crystal & case & functional & remark & Hf 4f7/2 CLS relative to the substrate component [eV] \\
\hline
hydroxyl-covered monoclinic HfO2(-111) with OH densities of 2.3 nm⁻² (terminal) and 2.3 nm⁻² (bridging) & surface Hf atom (bonded to 6 O, and to Cl of the adsorbate; 1.9 Å below the adsorbate-free surface's top heavy atom; one of 2 alike) beside the adsorbed product of the step O-MoCl4* + H2O → O-MoCl3(OH)* + HCl (earlier: MoCl5 binds at O-H and loses Cl as HCl), surface concentration Γ = 0.76 nm⁻² & HSE06 ΔSCF on r2SCAN+rVV10 geometries & its lab check passed, but had no case like this; the product may have lower forms; less sure for a transition metal in a compound & 0.13 \\